crystal	symmetry	case	method	remark	result
baddeleyite (ZrO2)	-	osmium atom occupying a zirconium lattice site (OsZr), charge +2, spin 1, about C1 symmetry, nucleus: Zr with 7 O at 2.04 to 2.27 Å, 3.46 Å from the atom with the most spin	r2SCAN on HSE06 geometries	hardly checked against measurements for such a metal; the isotropic part lacks core polarization; in a test radical the isotropic part was over 25% off the all-electron value	b(⁹¹Zr) (axial hf coupling, A∥ = a + 2b) -1.04 MHz
h-BN	P63/mmc	O on N's site next to a vacancy of B, at the measured lattice, charge -1, spin 1/2, about C2v symmetry, nucleus: O with 2 B at 1.36 to 1.37 Å, part of the defect, 2.71 Å from the atom with the most spin	r2SCAN on HSE06 geometries	in a test radical the isotropic part was over 25% off the all-electron value	isotropic part of the ¹⁷O hyperfine tensor 5.58 MHz; axial component of the ¹⁷O hyperfine tensor, (A∥ − A_iso)/2 0.27 MHz